With DFT-r2SCAN, we obtain for Ag on Ge's site at the 90° Shockley partial in Ge in Fd-3m (Burgers vector 1/6⟨112⟩, line along ⟨110⟩, glide plane (111), core structure: glide set, with the double-period reconstruction, one defect per 16.1 Å of line) a nearest-neighbour distance of Ag in the bulk, charge state -1 of 2.46 Å and a Löwdin charge of Ag in the bulk, charge state -1 of 0.73 e.